First-principles data

amorphous InGaZnO4 (cooled at 3 K/ps), Zn atom (bonded to 4 O; 2.91 Å from the defect) at interstitial H (charge +1; as a hydroxyl; nearest metals Zn at 2.4 Å, In at 2.6 Å, In at 2.7 Å, Zn at 2.9 Å and Zn at 3.0 Å); HSE06 on r2SCAN geometries (remark: such values missed their lab check; a learned potential made the glass; the sign means little, as η is near 1); ⁶⁷Zn quadrupolar coupling constant C_Q: -11.8 MHz